Simulation summary

Task: estimate the LDA result for a S-on-O substitution (SO) (5-fold site) in hexagonal Al2BaO4 in No. 182 (substituted fraction x = 1/24) (remark: doubtful: it includes the strain energy of another functional's geometry).
Answer: substitution energy 4.06 eV

Q: What does vdW-DF-C09 give for the half-Heusler PbPtHf(110) surface (film thickness 6.8 Å)?
A: The work function is 4.27 eV.

Task: estimate the GGA-PBEsol result for Sc3Ir2Co in P-3m1.
Answer: density of states within about 0.4 eV of the Fermi level 0.371 states/eV per atom, spin polarisation near the Fermi level 13.23 % and largest spin moment on one atom 0.412 μB

Q: What does HSE12s give for the (010) surface of alpha-PbO2 in Pbcn (14.8 Å film) (remark: doubtful: it includes the strain energy of another functional's geometry)?
A: The surface energy is 1.02 J/m².

Q: What does GGA-PBEsol give for monoclinic PtPd3Zr3As4 in No. 8?
A: The formation energy is -0.75 eV per atom.

Task: estimate the GGA-PBEsol result for the hexagonal CuMg5(10-10) surface in No. 189 (film thickness 18.4 Å).
Answer: surface energy 0.88 J/m²

Task: estimate the GGA-PBEsol result for a neutral vacancy on the Sc sublattice (VSc) in rhombohedral Sc2SbBi in No. 166 (28-atom supercell, elemental reference states).
Answer: formation energy 3.36 eV

Q: What does HISS give for hexagonal Ga2Tb in No. 191?
A: The calculated band gap is 0.00 eV.

Q: What does r²SCAN give for a neutral Al vacancy (site 1 of 3) in GaAlSb2 in Pmm2 (24-atom cell, from the pure elements) (remark: doubtful)?
A: The formation energy is 2.73 eV.

Measurements on bulk GaTe (monoclinic, C2/m) find a band gap of 1.7 eV.
Task: estimate the GGA-PBEsol result for the NaCl-type GaTe(110) surface (film thickness 10.2 Å).
Answer: calculated band gap 0.00 eV

Q: What does HSE give for the (10-10) surface of Sr3P2 in P-3m1 (17.6 Å film)?
A: The calculated band gap is 0.49 eV.

Task: estimate the r²SCAN result for Co2NiCu3Al6 in Cm (remark: doubtful).
Answer: largest spin moment on one atom 0.773 μB

Q: What does LAK give for the monoclinic MoCa2O5(100) surface in No. 5 (film thickness 8.6 Å)?
A: The ionization potential is 5.48 eV.

Q: What does PET-OMat-S (machine-learned potential) give for tetragonal Ir2NpSi2 in No. 129 (remark: not the ground state)?
A: The volume is 16.8 Å³ per atom.

Q: What does GGA-PBEsol give for monoclinic Na3Fr2Br5 in No. 12?
A: The mean electron effective mass is 0.31 electron masses.

Q: What does vdW-DF give for an atomically thin sheet of rhombohedral AuLaSTe in No. 166 (1L) (remark: doubtful: the gap is so narrow that the bands may be crossed or inverted)?
A: The calculated smallest direct gap is 0.016 eV.